Calculated properties

Q: What does DFT (r2SCAN) give for an O atom (of a hydroxyl; neighbours Ga at 1.99 Å (which has 5 O), Zn at 2.09 Å (5 O); H at 0.974 Å; 0.97 Å from the defect) at interstitial H (charge -1; as a hydroxyl; nearest metals Ga at 2.5 Å, Ga at 2.5 Å, Ga at 2.5 Å, Zn at 2.6 Å and Ga at 3.2 Å) in amorphous GaZnO_x (Ga/Zn = 5/1) (remark: not checked against measurements; a learned potential made the glass; metals trap two of the electrons; without the cell's charged background, about 0.2 eV higher per unit of positive charge; with the core hole its sign may differ)?
A: The O 1s BE shift (initial state only) vs. mean O BE of the defect-free film is 0.27 eV and the O 1s binding energy shift without final-state effects, relative to the same atom in the absence of the defect is -0.09 eV.